Computed values

Ru_2 on α-cristobalite SiO2(101) with 4.9 Cl/nm², most stable configuration found, no reaction with the surface; rev-vdW-DF2 (remark: the same calculation in r2SCAN+rVV10 missed its lab check; rests on an intact structure that is metastable against reacting with the surface; the flat form may be barely stable, or a saddle; its magnetic state differs between methods); formation energy per atom with respect to bulk metal: 4.96 eV; Eb = (E_slab + n E_atom − E_cluster/slab)/n: 2.20 eV
3-atom Ti cluster on hydroxylated monoclinic HfO2(-111), with 2.3 terminal OH and 2.3 bridging OH per nm², minimum-energy geometry found, adsorbate–surface reaction allowed; r²SCAN+rVV10 (remark: this method missed its lab check; it reacts with the surface, and a lower structure may well be missing); formation energy per atom with respect to bulk metal: 0.77 eV; Eb = (E_slab + n E_atom − E_cluster/slab)/n: 4.11 eV